Computed values

The band of the Si-H stretch of SiH bonded to two Ge and Si (one mode per cell) at the reacting site after the step SiH2* → SiH* + H* (bridging neighbouring atoms of two dimers in one row (Ge and Ge)) on Si(001)-2×1 surface with an Ge top layer, clean apart from the reacting site (lateral cell size 2.4 nm²) was studied in PBEsol (remark: the product may have lower forms), where its harmonic normal-mode frequency equals 1950 cm-1.
Within HSE06-D3(BJ), the band of the O-H stretch of hydrogen-bonded OH bonded to Si (one mode per cell) at the reacting site after the step O-HfCl3* + H2O2 → O-HfCl2(OOH)* + HCl (earlier: HfCl4 binds at O-H and loses Cl as HCl) on α-cristobalite SiO2(101) with 4.9 single silanols per nm² (1.6 nm² cell) (remark: such values missed their lab check in r2SCAN+rVV10; the product may have lower forms) is found to have a harmonic normal-mode frequency of 3649 cm-1.
Within r2SCAN+rVV10, the band of the rock of CH2 bonded to C and Zn (one mode per cell) at the reacting site before the step ZnEt* → Zn* + Et* (earlier: ZnEt2 dissociates at its bond to Et) on Ru(0001) (clean) (lateral cell size 1.0 nm²) (remark: such values missed their lab check in r2SCAN+rVV10) is found to have a harmonic normal-mode frequency of 599 cm-1 and a harmonic vibrational frequency upon H-to-D isotopic substitution of 452 cm-1.
The band of the antisymmetric Hf-O stretch of OH bonded to two Hf (mixed with the symmetric Hf-O stretch of OH bonded to two Hf; bend of OH bonded to two Hf; 4 modes per cell) on hydroxylated m-HfO₂(001) (7.6 μ-OH per nm²) (lateral cell size 1.1 nm²) was studied in rev-vdW-DF2 (remark: such values missed their lab check in r2SCAN+rVV10; less sure, as it couples to atoms that were held), where its intensity-weighted average harmonic wavenumber equals 509 cm-1.
The band of the antisymmetric deformation of CH3 bonded to C (4 modes per cell) at the reacting site after the step Ru(dmbd)(CO)3 → Ru(dmbd)(CO)2* + CO (dmbd = 2,3-dimethylbutadiene) on β-Si₃N₄(0001) with surface densities of 6.0 nm⁻² for NH₂ and 6.0 nm⁻² for NH (lateral cell size 1.5 nm²) was studied in r2SCAN+rVV10 (remark: such values missed their lab check in r2SCAN+rVV10; the product may have lower forms), where its intensity-weighted average harmonic wavenumber equals 1471 cm-1 and its harmonic vibrational frequency upon H-to-D isotopic substitution equals 1059 cm-1.
The band of the O-H stretch of OH bonded to two Zn (one mode per cell) at the reacting site before the step O-H* + WF6 → O-WF5* + HF on amorphous InGaZnO4 with 6.9 OH per nm² (1.2 nm² cell) was studied in r2SCAN+rVV10 (remark: such values missed their lab check in r2SCAN+rVV10; one small patch, and a learned potential made the glass), where its harmonic normal-mode frequency equals 3762 cm-1, its band position with Morse anharmonic correction equals 3573 cm-1 and its harmonic vibrational frequency upon H-to-D isotopic substitution equals 2739 cm-1.